| compound | case | method | kinetic energy of Mg along the surface normal at t = 46.64 fs [eV] | kinetic energy of Mg along the surface normal at t = 56.58 fs [eV] |
|---|---|---|---|---|
| MgO(100) after 2.8 per nm² O-to-2 F replacements on the bare surface | recoil ejection of Mg from the surface, one trajectory with 16.22 eV imparted along the outward normal to the topmost atom, Mg, held to the surface by 4 Mg-F bonds, 1.41 nm² surface cell at 0 K | r²SCAN molecular dynamics | 2.86 | 2.22 |